Calculated properties

PBE0-D3(BJ)//ωB97X-D3(BJ) run on gas-phase ion-pair formation e⁻ + SiMe3Br → SiMe2Br⁺ + CH3⁻ + e⁻ (remark: not checked against measurements) finished: thermodynamic threshold energy at 0 K = 10.58 eV
r2SCAN+rVV10 run on H/Si(001)-(2×1) surface, reaction GeCl2(g) + H* → GeHCl2* (insertion in a surface bond) at a surface Si atom, 2.36 nm² cell (remark: its k-points omit Γ, so the gap may be too wide) finished: E_HOMO − E_vac of the slab before the reaction step = -5.38 eV, slab LUMO energy relative to vacuum before the reaction step = -3.40 eV